Computed values

Task: estimate the r2SCAN+D3(BJ)-ATM result for Cs$_{4}$BeAs$_{2}$ [R$\bar{3}$m].
Answer: formation energy -0.6 eV/atom

Q: What does r2SCAN meta-GGA give for Rh$_{5}$Ge$_{3}$ [Cmmm] (on the lattice of Rh5Sn3)?
A: The mean distance to the nearest neighbour is 2.640 Å and the mean distance from the Ge site to its first shell of neighbours is 2.819 Å.

Task: estimate the HSE06 hybrid DFT result for FrYSe2 [R-3m] (+0.8% uniaxial strain along [11-20]).
Answer: lattice constant a 4.263 Å, lattice constant c 25.40 Å, density 5.825 g/cm³, mean distance to the nearest neighbour 3.087 Å, shortest distance from Fr to its first shell of neighbours 3.657 Å and longest distance from Fr to its first shell of neighbours 3.659 Å

Task: estimate the PET-OMat-S+D3(BJ) (machine-learned potential) result for Ga2Al2BP5 [R3m] (remark: without LO-TO splitting).
Answer: highest zone-center phonon frequency 713 cm-1

Task: estimate the GGA-PBEsol result for TiW$_{3}$ [Cmcm].
Answer: density of states within about 0.2 eV of the Fermi level 0.810 states/eV per atom

Q: What does CAM-B3LYP+SOC give for ordered AlP$_{0.25}$As$_{0.25}$Sb$_{0.5}$ [R3m]?
A: The lowest optical phonon at the zone centre (negative if imaginary) is 54.56 cm⁻¹.

Task: estimate the HSE12 result for CuGa$_{3}$P$_{2}$S$_{2}$ [P$\bar{4}$m2].
Answer: computed band gap 2.3 eV

Task: estimate the HSE06 hybrid DFT result for CoAuIn [Imma].
Answer: lowest optical phonon at the zone centre (negative if imaginary) 34.04 cm⁻¹

Task: estimate the HSE12s result for MgY$_{2}$SnN$_{4}$ [I$\bar{4}$2m].
Answer: lowest optical phonon at the zone centre (negative if imaginary) 172.5 cm⁻¹

Task: estimate the WC result for CuBiS$_{2}$ [R$\bar{3}$m].
Answer: computed smallest direct gap 1.325 eV
In experiments on CuBiS2 (Pnma), the band gap is 1.65 eV (approximate value).

Task: estimate the GGA-PBEsol result for TlInCl$_{2}$F$_{4}$ [C2/m] (remark: doubtful).
Answer: hole mass (harmonic mean over directions) 1.319 m_e

Q: What does r2SCAN meta-GGA give for Ti$_{4}$IrPd [P4/mmm]?
A: The density is 8.700 g/cm³, the mean distance to the nearest neighbour is 2.709 Å, the lattice constant a is 3.062 Å, the lattice constant c is 9.976 Å and the mean distance from the Ir site to its 8 nearest neighbours is 2.687 Å.

Q: What does BEEF-vdW give for Ba2Au3Ga [Pmm2]?
A: The density of states within about 0.2 eV of the Fermi level is 0.587 states/eV per atom.

Task: estimate the GGA-PBEsol result for Ti$_{3}$Sn [Pm$\bar{3}$m].
Answer: volume 17 Å³/atom

Task: estimate the r2SCAN meta-GGA result for In8PAs5Sb2 [R3m].
Answer: formation energy -0.3 eV/atom

Task: estimate the MS0 result for rhombohedral KNbO$_{3}$ (+2.4% biaxial strain in the (11-20) plane, other dimensions held).
Answer: energy relative to the unstrained cell 10.03 meV/atom and mean in-plane stress, positive in tension 5.109 GPa

Task: estimate the GGA-PBEsol result for InGa$_{2}$P$_{2}$As [Cm].
Answer: formation energy -0.3 eV/atom

Q: What does PET-OMat-S (machine-learned potential) give for BaSrHgP$_{2}$ [Cmc2$_{1}$] (remark: without LO-TO splitting)?
A: The highest zone-center phonon frequency is 235 cm-1.

Task: estimate the GGA-PBEsol result for ZnGaAsO [Pca21].
Answer: volume 16 Å³/atom

Task: estimate the HSE06 hybrid DFT result for MnCo$_{2}$Sn$_{3}$ [Cmmm] (+1% biaxial strain in the (100) plane) (remark: doubtful: it relaxed to a cell whose proportions differ from the given one's by over 8%).
Answer: computed band gap 0.0 eV

Q: What does AM05 give for BaTaBiO$_{6}$ [P312]?
A: The mean electron effective mass is 0.48 m_e.

Task: estimate the PET-OMAD-S (machine-learned potential) result for BeCdSe$_{2}$ [I$\bar{4}$2d].
Answer: shear modulus (Hill average) 28.01 GPa, Young's modulus (Hill average) 73.04 GPa, elastic constant C11 92.54 GPa, elastic constant C12 51.28 GPa, elastic constant C13 49.69 GPa and elastic constant C33 75.90 GPa

Task: estimate the r2SCAN+rVV10 result for ordered Ga$_{1.5}$Al$_{0.5}$AsBi [Cmm2].
Answer: formation energy -0.2 eV/atom

Task: estimate the PET-MAD-S 1.6 (machine-learned potential) result for NaTl$_{4}$Br$_{3}$I$_{2}$ [C2/m].
Answer: shear modulus (Hill average) 6.88 GPa, Young's modulus (Hill average) 17.76 GPa, Poisson's ratio (Hill average) 0.291, longitudinal speed of sound in a polycrystal 1.999 km/s, transverse speed of sound in a polycrystal 1.086 km/s and elastic Debye temperature 107.3 K

Q: What does rev-vdW-DF2 give for SnZnSe$_{2}$ [P6$_{3}$mc]?
A: The computed smallest direct gap is 0.704 eV.

Q: What does GGA-PBEsol give for Zn$_{2}$Ga$_{3}$ScO$_{8}$ [R$\bar{3}$m]?
A: The lowest optical phonon at the zone centre (negative if imaginary) is 115.0 cm⁻¹, the mean electronic relative permittivity is 4.370, the long-wavelength refractive index (mean over directions) is 2.090 and the birefringence (extraordinary less ordinary index) is 0.039.

Task: estimate the rev-vdW-DF2 result for Rb$_{2}$CaBrClI$_{2}$ [Immm].
Answer: computed band gap 3.7 eV

Task: estimate the GGA-PBEsol result for Cs$_{3}$RbAu$_{2}$HCl [Pm].
Answer: formation energy -0.6 eV/atom

Task: estimate the r2SCAN meta-GGA result for Al$_{2}$BP$_{2}$As [P3m1] (-1.5% biaxial strain in the (10-10) plane) (remark: without LO-TO splitting).
Answer: highest zone-center phonon frequency 719 cm-1

Task: estimate the BEEF-vdW result for HgZn$_{2}$Se$_{3}$ [Cc].
Answer: mean electron effective mass 0.03 m_e

Q: What does GGA-PBEsol give for CaSc$_{2}$Ni$_{3}$ [P4/mmm]?
A: The bulk modulus is 86 GPa.

Q: What does r2SCAN meta-GGA give for In2GaAl3Sb6 [P31m]?
A: The density is 4.939 g/cm³, the mean distance to the nearest neighbour is 2.688 Å, the lattice constant a is 7.683 Å, the lattice constant c is 7.306 Å and the mean distance from the Sb site to its 4 nearest neighbours is 2.726 Å.